Computed values

According to r2SCAN+rVV10, Mg/W co-doped tetragonal Hf₀.₅Zr₀.₅O₂ (P42/nmc) with 6.25% Mg and 6.25% W on the cation sites (σ = 0, single SQS configuration, Hf₁₄Zr₁₄Mg₂W₂O₆₄) (remark: the tetragonal cell is distorted, and is tetragonal only on average) has an average Bader charge per Mg atom of 1.77 e, an average Bader charge per Hf atom of 2.73 e, an average Bader charge per Zr atom of 2.69 e, an average Bader charge per W atom of 3.14 e and an average Bader charge per O atom of -1.34 e.